low kalsilite (KAlSiO4), +2% biaxial strain parallel to (0001) | PET-OMat-S (machine-learned potential) | E_strained − E_unstrained 4.299 meV/atom | average of the two in-plane principal stresses (tension taken as positive) 2.224 GPa
Li2TaNbO6 (R-3), -1% uniaxial strain along [11-20] | DFT-PBEsol | E_strained − E_unstrained 0.855 meV/atom | stress along the uniaxial loading direction (positive for tension) -2.208 GPa
ZnIn2Se4 (Aem2), +2.4% (001) biaxial strain, out-of-plane dimension fixed | PET-MAD-S 1.6 (machine-learned potential) | E_strained − E_unstrained 7.044 meV/atom | average of the two in-plane principal stresses (tension taken as positive) 1.621 GPa
Sc3AlN4 (C2/m), +6.75% shear strain between [100] and [010] | MACE-MPA-0 (machine-learned potential) | E_strained − E_unstrained 19.24 meV/atom | τ 8.534 GPa